DFT results

| Formula | Case | Theory | Remark | Nuclear quadrupole coupling constant C_Q of ⁷¹Ga [MHz] |
|---|---|---|---|---|
| amorphous InGaZnO4 of low density (5.53 g/cm³) | Ga atom (bonded to 4 O at 1.81 to 1.90 Å), defect-free, quenched sample 6 | HSE06 on r2SCAN geometries | such values missed their lab check; a learned potential made the glass; the sign means little, as η is near 1 | 21.0 |